Calculated properties

crystal & symmetry & system & functional & remark & average DOS within approximately ±0.2 eV of the Fermi level [states/eV per atom] \\
\hline
ZrGaSe & P4/nmm, no. 129 & (100) face, 9.1 Å thick film & DFT (PBEsol) & - & 0.646 \\
Ti$_{4}$MoCo$_{3}$ & P4/mmm, no. 123 & (110) face, 8.5 Å thick film & r2SCAN meta-GGA & - & 0.747 \\
CaPdIn2 & - & (001) film, about 8 Å thick & r2SCAN meta-GGA & - & 0.696 \\
Zr$_{3}$NbC$_{2}$N$_{2}$ & R$\bar{3}$m, no. 166 & (11$\bar{2}$0) face, 4.8 Å thick film & BEEF-vdW & - & 0.526 \\
CaPdAuGa$_{2}$ & - & thin (100)-oriented layer, thickness t ≈ 8 Å (ordered-cell indices) & vdW-DF3-opt1 & doubtful & 0.649 \\
Rb$_{4}$Hg$_{2}$O & C2/m, no. 12 & (010) face, 10.7 Å thick film & r2SCAN meta-GGA & - & 0.537 \\
VGaO$_{2}$ & R$\bar{3}$m, no. 166 & (11$\bar{2}$0) face, 6.9 Å thick film & r2SCAN+rVV10 & - & 0.519 \\
Rh4NiIn5 & P4/mmm & (101) surface, 9.2 Å film & DFT-LDA & - & 0.660 \\